First-principles data

We ran GGA-PBEsol on a neutral vacancy on the Te sublattice (V_Te) (next to 3 Cd and 1 Hg) in monoclinic Cd₅HgSe₄Te₂ (space group Cm) (supercell size: 36 atoms) and found that its theoretical largest energy gap near the Fermi level is 0.624 eV and its theoretical electronic gap between occupied and empty levels is 0.624 eV.

We ran GGA-PBEsol on the neutral S self-interstitial (Sᵢ) in orthorhombic barium calcium zinc sulfide (BaCaZnS₃) (space group Cmcm) (supercell size: 36 atoms) and found that its theoretical largest energy gap near the Fermi level is 1.373 eV and its theoretical electronic gap between occupied and empty levels is 1.373 eV.

When a neutral vacancy on the Se sublattice (V_Se) in rhombohedral KScSeTe (space group R3m) (supercell size: 28 atoms) is calculated with HSE06 (remark: doubtful: the moment doesn't fit the electron count, so bands are partly filled on this k-mesh), the theoretical largest energy gap near the Fermi level is 1.025 eV, the theoretical electronic gap between occupied and empty levels is 0.000 eV, the net magnetic moment of the simulation cell (spin only) is 0.750 μB and the largest atomic spin magnetic moment is 0.071 μB.

When a neutral vacancy on the Ca sublattice (V_Ca) in monoclinic calcium chromium tantalum oxide (Ca₂CrTaO₆) (space group C2/m) (supercell size: 40 atoms) is calculated with DD-RSH-CAM (remark: not the ground state; doubtful: the result may owe much to the strain of another method's geometry), the theoretical largest energy gap near the Fermi level is 2.374 eV and the theoretical electronic gap between occupied and empty levels is 2.374 eV.